Al4TeS8 (F-43m)
functional: r²SCAN
volume: 20 Å³/atom

RuReB4 (P-6m2)
functional: r²SCAN
depth of absorption at 30.4 nm by TDDFT: 32.9 nm
depth of absorption at 58.4 nm by TDDFT: 5.4 nm
reflectance at 30.4 nm by TDDFT: 1.15 %
reflectance at 58.4 nm by TDDFT: 44.6 %